First-principles data

We ran r2SCAN+rVV10 on rev-vdW-DF2 geometries on an ordered monolayer of the phosphonic acid C12H27O3P (R-PO(OH)2 → RPO3H* + H*, R = dodecyl, H* on a surface anion) on bare rutile TiO2(110) (3.49 molecules per nm², 2 per cell) (remark: this kind of calculation missed its lab check; sensitive to the slab's thickness; such changes were mostly too negative; protons moved, so the layer isn't quite the equation's product) and found that its work function change upon coating (vacuum level shift, no band bending) is -1.48 eV.